Calculated properties

Bi on Si's site next to Zn on Si's site in diamond cubic Si [Fd-3m] (net spin 1 μB at charge 0 and 0 μB at charge -1) was studied in DD-r2SCAN (remark: from an extrapolated curve; such barriers missed their lab check, and real ones can be far lower), where its classical capture barrier from the configuration-coordinate curves (electron capture at charge 0) equals 0.92 eV.
Within HSE06 hybrid DFT, interstitial nitrogen in monoclinic hafnium oxide [P2<sub>1</sub>/c] (total magnetization (μB): 1 for q = -2, 0 for q = -3) (remark: one charge is never the lowest (negative U); the same atoms are lower as another defect; the carrier changes its orbital on the way; such barriers missed their lab check, and real ones can be far lower) is found to have a classical capture barrier from the configuration-coordinate curves (electron capture at charge -2) of 0.18 eV and a Marcus capture barrier (electron capture at charge -2) of 0.10 eV.
Within DD-r2SCAN, rhenium on the silicon site in beta-silicon nitride (total magnetization (μB): 1 for q = +2, 2 for q = +1) (remark: such barriers missed their lab check, and real ones can be far lower) is found to have a classical capture barrier from the configuration-coordinate curves (hole capture at charge +1) of 0.04 eV and a Marcus capture barrier (hole capture at charge +1) of 0.03 eV.
A native silicon interstitial in quartz (silica) [P3<sub>2</sub>21] (net spin moment: 0 μB for charge +4, 1 μB for charge +3, metastable defect configuration for charge +3) was studied in r2SCAN meta-GGA (remark: one charge is never the lowest (negative U); an unsure charge correction; the carrier changes its orbital on the way; one vibration describes it poorly; such barriers missed their lab check, and real ones can be far lower), where its classical capture barrier from the configuration-coordinate curves (hole capture at charge +3) equals 0.18 eV.
A pair made of interstitial hydrogen and lithium on the zinc site in IGZO [P2/m] (no cation disorder, net spin moment per supercell 1 μB in charge state +1 and 0 μB in charge state 0) was studied in HISS (remark: such barriers missed their lab check, and real ones can be far lower), where its classical capture barrier from the configuration-coordinate curves (electron capture at charge +1) equals 0.68 eV.
Rhodium on the aluminum site in sapphire (alumina) (total magnetization (μB): 0 for q = 0, 1 for q = -1) was studied in r2SCAN meta-GGA (remark: from an extrapolated curve; such barriers missed their lab check, and real ones can be far lower), where its classical capture barrier from the configuration-coordinate curves (electron capture at charge 0) equals 0.19 eV.
Interstitial silver in 4H-silicon carbide (net spin moment: 1 μB for charge 0, 0 μB for charge -1, metastable defect configuration for charge -1) was studied in HISS (remark: one charge is never the lowest (negative U); such barriers missed their lab check, and real ones can be far lower), where its classical capture barrier from the configuration-coordinate curves (electron capture at charge 0) equals 0.03 eV and its Marcus capture barrier (electron capture at charge 0) equals 0.02 eV.
Within r2SCAN meta-GGA, interstitial nickel in gallium nitride (total magnetization (μB): 1 for q = +1, 0 for q = 0) (remark: from an extrapolated curve; such barriers missed their lab check, and real ones can be far lower) is found to have a classical capture barrier from the configuration-coordinate curves (hole capture at charge 0) of 0.44 eV.
The vacancy in germanium (net spin moment: 1 μB for charge -1, 2 μB for charge -2, metastable defect configuration for charge -1) was studied in HISS (remark: the spin is unsure; from an extrapolated curve; such barriers missed their lab check, and real ones can be far lower), where its classical capture barrier from the configuration-coordinate curves (electron capture at charge -1) equals 0.79 eV and its classical capture barrier from the configuration-coordinate curves (hole capture at charge -2) equals 0.61 eV.
Within HSE06 hybrid DFT, gold on the indium site in indium phosphide (total magnetization (μB): 2 for q = 0, 1 for q = -1) (remark: the spin is unsure; from an extrapolated curve; such barriers missed their lab check, and real ones can be far lower) is found to have a classical capture barrier from the configuration-coordinate curves (electron capture at charge 0) of 0.98 eV and a classical capture barrier from the configuration-coordinate curves (hole capture at charge -1) of 0.21 eV.
Sn on Al's site in wurtzite AlN [P63mc] (net spin 1 μB at charge 0 and 0 μB at charge -1) was studied in HSE06 hybrid DFT (remark: one charge is never the lowest (negative U); one vibration describes it poorly; such barriers missed their lab check, and real ones can be far lower), where its classical capture barrier from the configuration-coordinate curves (electron capture at charge 0) equals 0.00 eV, its Marcus capture barrier (electron capture at charge 0) equals 0.00 eV and its Marcus capture barrier (hole capture at charge -1) equals 1.73 eV.
O on N's site in BN [F-43m] (net spin 0 μB at charge +1 and 1 μB at charge 0) was studied in r2SCAN meta-GGA (remark: one charge is never the lowest (negative U); the carrier changes its orbital on the way; from an extrapolated curve; such barriers missed their lab check, and real ones can be far lower), where its classical capture barrier from the configuration-coordinate curves (electron capture at charge +1) equals 0.13 eV and its Marcus capture barrier (electron capture at charge +1) equals 0.13 eV.